## bare Ge(100) p(2×2) surface with tilted dimers, surface Ge atom (bonded to H and 3 Ge; 0.5 Å below the adsorbate-free surface's top heavy atom) beside reacted AsH3 (split into AsH2 (on Ge) and H (on Ge)), coverage 0.78 per nm²
r²SCAN ΔSCF on r²SCAN+rVV10 geometries results
remark: its lab check passed, but had no case like this; a 3p hole stands in for the 3d one; other products may be lower
Ge 3d5/2 core-electron binding energy (CEBE) from the adsorbate-free substrate's vacuum level on a scale anchored to one measured line: 33.99 eV
Ge 3d5/2 relative binding energy (substrate line set to zero): 0.19 eV
initial-state contribution to the Ge 3d5/2 core-level shift relative to the substrate peak: 0.09 eV
Ge 3d5/2 core-level shift from the substrate line (final-state part only): 0.10 eV